We ran r²SCAN on In$_{2}$GaBi$_{3}$ [I$\bar{4}$m2] and found that its density is 7.052 g/cm³, its nearest-neighbor distance averaged over all atoms is 2.849 Å, its lattice constant a is 4.681 Å, its c lattice constant is 19.91 Å and its mean Bi-site bond distance (CN = 4) is 2.870 Å.
When Ti$_{6}$HfAl [P$\bar{6}$m2] (+0.5% (0001) biaxial strain) is calculated with PBEsol, the V/N is 17.3 Å3/atom.
We ran r²SCANh on beryllia [Pm$\bar{3}$n] and found that its theoretical direct band gap is 6.687 eV. Experiment gives BeO (P63mc) a band gap of 10.6 eV.
When ZnTeO$_{4}$ [P2/c] (+3.6% (010) biaxial strain, out-of-plane dimension fixed) is calculated with PBEsol (remark: without LO-TO splitting), the highest Γ-point phonon frequency is 686 cm^-1.
We ran LAK on Ta$_{2}$PtPd [Cmmm] (+0.5% (001) biaxial strain) and found that its electronic density of states near the Fermi level (within about 0.2 eV) is 0.608 states/eV per atom, its Fermi velocity averaged over the Fermi surface is 5.521 10⁵ m/s, its strain energy per atom is 1.113 meV/atom and its average of the two in-plane principal stresses (tension taken as positive) is 2.277 GPa.
We ran r²SCAN+rVV10 on spinel CdIn2O4 [Fd-3m] (+2.4% biaxial strain in the (111) plane) and found that its strain energy per atom is 11.69 meV/atom and its average of the two in-plane principal stresses (tension taken as positive) is 5.554 GPa.
When Rh$_{4}$Co [I4/m] is calculated with r²SCAN, the electronic density of states near the Fermi level (within about 0.2 eV) is 1.224 states/eV per atom, the spin polarization near the Fermi level is -1.40 % and the max. atomic spin moment m$_{s}$ is 2.243 μ_B.
We ran HSE06+BSE on KNa$_{2}$TlCl$_{4}$ [P2/m] and found that its E$_{b}$ (lowest direct exciton) is 1.000 eV, its energy of the first bright exciton is 3.882 eV and its real part of the complex refractive index at 589 nm with excitonic effects is 1.980.
When AgTi [Cmme] (on the lattice of MgTi) is calculated with r²SCAN, the theoretical band gap is 0.00 eV.
We ran SevenNet-l3i5 (machine-learned potential) on LuSbO$_{4}$ [C2/c] and found that its Θ$_{D}$ (elastic) is 439.0 K.
When SnSi3 [P-6m2] is calculated with PET-OMAD-S (machine-learned potential) (remark: without LO-TO splitting), the highest Γ-point phonon frequency is 450 cm^-1.
When PtCuGa$_{2}$ [I$\bar{4}$m2] is calculated with LDA, the V/N is 13.5 Å3/atom.